First-principles data

the gas-phase dissociative ionization e⁻ + Ta(OMe)3 → Ta(OMe)2 + OCH3⁺ (rearranged) + 2 e⁻ / r2SCAN-D4//ωB97X-D3(BJ) (remark: not checked against measurements; a ground state's spin is unsure) / minimum energy thermochemically required for the reaction at 0 K 12.03 eV